Simulation summary

crystal	space group	theory	result	experiment
RbTl3Br4	Im-3m	HSE06 hybrid DFT	calculated smallest direct band-gap energy E_g,dir 2.63 eV	-
KCO3	P-1	HSE06 hybrid DFT	calculated smallest direct band-gap energy E_g,dir 6.74 eV	-
AuSiP	R3m	HSE06 hybrid DFT	calculated smallest direct band-gap energy E_g,dir 1.61 eV	-
BiTaOF6	P21	HSE06 hybrid DFT	calculated smallest direct band-gap energy E_g,dir 6.21 eV; calculated E_gap with SO coupling 5.11 eV	-
CaZrF6	P21/m	HSE06 hybrid DFT	calculated smallest direct band-gap energy E_g,dir 8.38 eV	-
CsLaZnTe3	Cmcm	HSE06 hybrid DFT	calculated smallest direct band-gap energy E_g,dir 2.29 eV	band gap 2.12 eV (orthorhombic, approximate)
SrAgAsO4	Cmcm	HSE06 hybrid DFT	calculated smallest direct band-gap energy E_g,dir 4.13 eV; density ρ 5.17 g/cm3; ΔE vs. competing phases 10 meV atom⁻¹	-
Li2FeVO4	P1	r2SCAN+U	calculated smallest direct band-gap energy E_g,dir 1.16 eV	-
SnGeBr4	Pnna	r2SCAN+rVV10	calculated smallest direct band-gap energy E_g,dir 2.62 eV	-
NaBC4O8	I-42m	HSE06 hybrid DFT	calculated smallest direct band-gap energy E_g,dir 5.64 eV	-
AgBiSeS	Pmn21	r2SCAN+D4	calculated smallest direct band-gap energy E_g,dir 0.82 eV	-
Rb2ZnTiO4	Cmc21	HSE06 hybrid DFT	calculated smallest direct band-gap energy E_g,dir 4.96 eV	-